DFT results

r2SCAN+rVV10 run on Ba₆Bi₃O₂ (#139) finished: resistivity times mean free path = 55.6 10⁻¹⁶ Ω m², resistivity times mean free path, along the best axis = 37.5 10⁻¹⁶ Ω m², spin polarisation of the current, negative for the minority spin = 0.00 %
GGA-PBEsol run on HfCuSiAs (#129), (113) surface plane finished: work function = 4.50 eV
r²SCAN run on Ba₄PdO₆ (#167), (123̄2) surface plane finished: surface energy = 0.83 J/m²
r²SCAN run on TbZrPt6 (P4/mmm) finished: plasma energy in r2SCAN = 4.06 eV, resistivity at 300 K of a square wire 8 nm wide in r2SCAN = 24.4 μΩ cm, phonon-limited resistivity at 77 K by Ziman's formula in r2SCAN = 2.14 μΩ cm, Drude lifetime of the electrons at 300 K = 26.5 fs, rise of the phonon-limited resistivity with temperature at 300 K in r2SCAN = 0.349 % per K, ratio of the highest to the lowest resistivity by direction in r2SCAN = 1.01
HSE06 with independent particles run on MnGeF₆ (#225) finished: Abbe number on HSE06's bands = 75.2, electronic permittivity by independent particles on HSE06's bands = 1.92, absorption coefficient at 193 nm on HSE06's bands = 4.74 per μm
r2SCAN+rVV10 run on NbS₃-HP (#11) finished: volume = 18.9 Å³ per atom
r²SCAN run on Mg7Au2Sn (I4/mmm) finished: energy of formation = -0.36 eV per atom
Boltzmann equation in r2SCAN+U run on NiGeO₂ (#1) (remark: without scattering by spins) finished: ratio of the best direction's lattice thermal conductivity to the worst's at 300 K by the Boltzmann equation in r2SCAN+U = 3.11, lattice thermal conductivity in its worst direction at 300 K by the Boltzmann equation in r2SCAN+U = 1.21 W/(m K), mean lattice thermal conductivity at 300 K by the Boltzmann equation in r2SCAN+U = 2.74 W/(m K), mean lattice thermal conductivity in r2SCAN+U at 300 K in grains of 50 nm = 1.9 W/(m K)